an O vacancy with 2 N in place of 2 O beside it near the interface of amorphous Al2O3 on amorphous InGaZnO4, 1.5 Å into the amorphous InGaZnO4 from interface 1; HISS (remark: one site in one model; shallow levels aren't counted; the defect moves or rebonds away from this site); thermodynamically stable charge state with E$_F$ at the valence band maximum of amorphous InGaZnO$_4$ 4 e; equilibrium defect charge in the n-type limit, E$_F$ = E$_C$ of amorphous InGaZnO$_4$ 0.00 e
Ir(111), with a quarter layer of O in fcc hollows (2×2), O atom (in OH; bonded to H, and to Ir of the surface) of reacted EtCOOH (split into C3H5O (on Ir and O) and OH (on Ir)), coverage 0.98 per nm²; PBEsol ΔSCF on r²SCAN+rVV10 geometries (remark: not checked against measurements; other products may be lower); core-level O 1s binding-energy shift (relative to O bonded to H and C in gaseous EtCOOH, after adding the adsorbate-free surface's work function) -4.47 eV
Rh(EtCp)(chd) adsorbed on Rh(111) precovered with 10.2 H per nm², 1.57 nm² cell, chd: 1,3-cyclohexadiene; rev-vdW-DF2 (remark: this method missed its lab check on clean surfaces); adsorption energy, with more negative values meaning stronger binding -1.28 eV; ΔE$_{ads}$ relative to the clean surface (positive = weaker adsorption) 0.22 eV
gaseous PO2Br, name: bromodioxophosphorus; B2GP-PLYP-D3(BJ)//ωB97X-D3(BJ) (remark: not checked against measurements); first vertical ionization energy 11.90 eV; AIE 11.89 eV; vertical EA 0.78 eV; adiabatic electron affinity EA_ad 2.26 eV; E(neutral) − E(anion) at the anion's equilibrium geometry 3.45 eV